compound	symmetry	case	functional	remark	result
CsSb(PO4)2	P-3	electrons	HSE06 + spin-orbit coupling	-	absolute Seebeck coefficient S(T = 900 K) at doping level N = 1e+18 cm⁻³ -644 μV/K; absolute Seebeck coefficient S(T = 900 K) at doping level N = 1e+19 cm⁻³ -446 μV/K; absolute Seebeck coefficient S(T = 900 K) at doping level N = 1e+20 cm⁻³ -251 μV/K; absolute Seebeck coefficient S(T = 900 K) at doping level N = 1e+21 cm⁻³ -71 μV/K
Zr$_{2}$N$_{2}$Se	P6$_{3}$/mmc	negative charge carriers (e⁻)	HSE06 + spin-orbit coupling	-	absolute Seebeck coefficient S(T = 900 K) at doping level N = 1e+18 cm⁻³ -581 μV/K; absolute Seebeck coefficient S(T = 900 K) at doping level N = 1e+19 cm⁻³ -388 μV/K; absolute Seebeck coefficient S(T = 900 K) at doping level N = 1e+20 cm⁻³ -199 μV/K; absolute Seebeck coefficient S(T = 900 K) at doping level N = 1e+21 cm⁻³ -66 μV/K
CaYBiSe4	P2/m	holes	HSE06 + spin-orbit coupling	-	absolute Seebeck coefficient S(T = 900 K) at doping level N = 1e+18 cm⁻³ 719 μV/K; absolute Seebeck coefficient S(T = 900 K) at doping level N = 1e+19 cm⁻³ 521 μV/K; absolute Seebeck coefficient S(T = 900 K) at doping level N = 1e+20 cm⁻³ 328 μV/K; absolute Seebeck coefficient S(T = 900 K) at doping level N = 1e+21 cm⁻³ 146 μV/K
PdO$_{2}$ (palladium dioxide)	Pnnm	hole-type charge carriers	r²SCAN + spin-orbit coupling	The undoped crystal's own electrons and holes change the coefficient by 10 μV/K or more up to 10²⁰ per cm³ at 600 K and up to 10²¹ at 900 K, and the second set's often at heavier doping and lower temperature too. Those values, of which some even have their sign reversed, hang on the gap, and on giving electrons and holes the same relaxation time. r2SCAN usually makes a gap too narrow. HSE06 gives these bands a gap of 1.41 eV	absolute Seebeck coefficient S(T = 900 K) at doping level N = 1e+18 cm⁻³ -79 μV/K; absolute Seebeck coefficient S(T = 900 K) at doping level N = 1e+19 cm⁻³ -61 μV/K; absolute Seebeck coefficient S(T = 900 K) at doping level N = 1e+20 cm⁻³ 113 μV/K; absolute Seebeck coefficient S(T = 900 K) at doping level N = 1e+21 cm⁻³ 296 μV/K
pseudowollastonite-type barium germanate	-	hole-type charge carriers	HSE06 + spin-orbit coupling	The holes are so heavy that they may hop rather than move in bands, which the calculation assumes	absolute Seebeck coefficient S(T = 900 K) at doping level N = 1e+18 cm⁻³ 851 μV/K; absolute Seebeck coefficient S(T = 900 K) at doping level N = 1e+19 cm⁻³ 653 μV/K; absolute Seebeck coefficient S(T = 900 K) at doping level N = 1e+20 cm⁻³ 454 μV/K; absolute Seebeck coefficient S(T = 900 K) at doping level N = 1e+21 cm⁻³ 257 μV/K
barium bismuth niobium oxide BaBiNbO₆	P-31c, #163	hole transport	r²SCAN + spin-orbit coupling	The holes are so heavy that they may hop rather than move in bands, which the calculation assumes	absolute Seebeck coefficient S(T = 900 K) at doping level N = 1e+18 cm⁻³ 912 μV/K; absolute Seebeck coefficient S(T = 900 K) at doping level N = 1e+19 cm⁻³ 714 μV/K; absolute Seebeck coefficient S(T = 900 K) at doping level N = 1e+20 cm⁻³ 516 μV/K; absolute Seebeck coefficient S(T = 900 K) at doping level N = 1e+21 cm⁻³ 317 μV/K
BiI3	P-31m	electrons	HSE06 + spin-orbit coupling	-	absolute Seebeck coefficient S(T = 900 K) at doping level N = 1e+18 cm⁻³ -531 μV/K; absolute Seebeck coefficient S(T = 900 K) at doping level N = 1e+19 cm⁻³ -336 μV/K; absolute Seebeck coefficient S(T = 900 K) at doping level N = 1e+20 cm⁻³ -165 μV/K; absolute Seebeck coefficient S(T = 900 K) at doping level N = 1e+21 cm⁻³ -71 μV/K
In$_{2}$MgGeN$_{4}$	I$\bar{4}$2m	negative charge carriers (e⁻)	HSE06 + spin-orbit coupling	-	absolute Seebeck coefficient S(T = 900 K) at doping level N = 1e+18 cm⁻³ -414 μV/K; absolute Seebeck coefficient S(T = 900 K) at doping level N = 1e+19 cm⁻³ -223 μV/K; absolute Seebeck coefficient S(T = 900 K) at doping level N = 1e+20 cm⁻³ -80 μV/K
SrSi2	P4332	holes	r²SCAN + spin-orbit coupling	The undoped crystal's own electrons and holes change the coefficient by 10 μV/K or more up to 10²⁰ per cm³ at 300 K, up to 10²⁰ at 600 K and up to 10²⁰ at 900 K, and the second set's often at heavier doping and lower temperature too. Those values hang on the overlap, and on giving electrons and holes the same relaxation time. r2SCAN can close a real gap. HSE06 gives these bands a gap of 0.05 eV	absolute Seebeck coefficient S(T = 900 K) at doping level N = 1e+18 cm⁻³ 62 μV/K; absolute Seebeck coefficient S(T = 900 K) at doping level N = 1e+19 cm⁻³ 63 μV/K; absolute Seebeck coefficient S(T = 900 K) at doping level N = 1e+20 cm⁻³ 72 μV/K; absolute Seebeck coefficient S(T = 900 K) at doping level N = 1e+21 cm⁻³ 66 μV/K
ZrPbTl$_{2}$Se$_{4}$	C2/c	negative charge carriers (e⁻)	r²SCAN + spin-orbit coupling	The undoped crystal's own electrons and holes change the coefficient by 10 μV/K or more up to 10¹⁸ per cm³ at 900 K, and the second set's often at heavier doping and lower temperature too. Those values hang on the gap, and on giving electrons and holes the same relaxation time. r2SCAN usually makes a gap too narrow. HSE06 gives these bands a gap of 0.82 eV	absolute Seebeck coefficient S(T = 900 K) at doping level N = 1e+18 cm⁻³ -212 μV/K; absolute Seebeck coefficient S(T = 900 K) at doping level N = 1e+19 cm⁻³ -346 μV/K; absolute Seebeck coefficient S(T = 900 K) at doping level N = 1e+20 cm⁻³ -180 μV/K; absolute Seebeck coefficient S(T = 900 K) at doping level N = 1e+21 cm⁻³ -65 μV/K
spodiosite-type Ca$_{2}$PO$_{4}$Cl	-	hole-type charge carriers	HSE06 + spin-orbit coupling	-	absolute Seebeck coefficient S(T = 900 K) at doping level N = 1e+18 cm⁻³ 770 μV/K; absolute Seebeck coefficient S(T = 900 K) at doping level N = 1e+19 cm⁻³ 572 μV/K; absolute Seebeck coefficient S(T = 900 K) at doping level N = 1e+20 cm⁻³ 373 μV/K; absolute Seebeck coefficient S(T = 900 K) at doping level N = 1e+21 cm⁻³ 169 μV/K
BaAuGa	P213	holes	r²SCAN + spin-orbit coupling	The undoped crystal's own electrons and holes change the coefficient by 10 μV/K or more up to 10²¹ per cm³ at 300 K, up to 10²¹ at 600 K and up to 10²¹ at 900 K, and the second set's often at heavier doping and lower temperature too. Those values hang on the overlap, and on giving electrons and holes the same relaxation time. r2SCAN can close a real gap. HSE06 gives these bands no gap	absolute Seebeck coefficient S(T = 900 K) at doping level N = 1e+18 cm⁻³ 33 μV/K; absolute Seebeck coefficient S(T = 900 K) at doping level N = 1e+19 cm⁻³ 33 μV/K; absolute Seebeck coefficient S(T = 900 K) at doping level N = 1e+20 cm⁻³ 34 μV/K; absolute Seebeck coefficient S(T = 900 K) at doping level N = 1e+21 cm⁻³ 43 μV/K
AlZnPSe	R3m	negative charge carriers (e⁻)	HSE06 + spin-orbit coupling	-	absolute Seebeck coefficient S(T = 900 K) at doping level N = 1e+18 cm⁻³ -624 μV/K; absolute Seebeck coefficient S(T = 900 K) at doping level N = 1e+19 cm⁻³ -427 μV/K; absolute Seebeck coefficient S(T = 900 K) at doping level N = 1e+20 cm⁻³ -238 μV/K; absolute Seebeck coefficient S(T = 900 K) at doping level N = 1e+21 cm⁻³ -103 μV/K
monoclinic WCdSr$_{2}$O$_{6}$	-	negative charge carriers (e⁻)	r²SCAN + spin-orbit coupling	-	absolute Seebeck coefficient S(T = 900 K) at doping level N = 1e+18 cm⁻³ -805 μV/K; absolute Seebeck coefficient S(T = 900 K) at doping level N = 1e+19 cm⁻³ -607 μV/K; absolute Seebeck coefficient S(T = 900 K) at doping level N = 1e+20 cm⁻³ -409 μV/K; absolute Seebeck coefficient S(T = 900 K) at doping level N = 1e+21 cm⁻³ -212 μV/K
Sc2Te3	C2/m	holes	HSE06 + spin-orbit coupling	-	absolute Seebeck coefficient S(T = 900 K) at doping level N = 1e+18 cm⁻³ 9 μV/K; absolute Seebeck coefficient S(T = 900 K) at doping level N = 1e+19 cm⁻³ 86 μV/K; absolute Seebeck coefficient S(T = 900 K) at doping level N = 1e+20 cm⁻³ 138 μV/K
CaSn(AsO4)2	C2/m	electrons	r²SCAN + spin-orbit coupling	-	absolute Seebeck coefficient S(T = 900 K) at doping level N = 1e+18 cm⁻³ -541 μV/K; absolute Seebeck coefficient S(T = 900 K) at doping level N = 1e+19 cm⁻³ -345 μV/K; absolute Seebeck coefficient S(T = 900 K) at doping level N = 1e+20 cm⁻³ -163 μV/K